DFT-PBEsol run on trigonal BaHfV2O8 [P-3m1] finished: calculated smallest direct gap = 3.070 eV
v2-sregTM run on rhombohedral Cs4BeBi2 [R-3m] finished: calculated smallest direct gap = 0.853 eV
DFT-HSE06 run on trigonal Sr2PbSe3 [P-3m1] finished: calculated smallest direct gap = 2.374 eV
DFT-r2SCAN run on trigonal CsCdTlCl6 [P312], biaxially strained by -0.75% in the (0001) plane finished: calculated smallest direct gap = 2.917 eV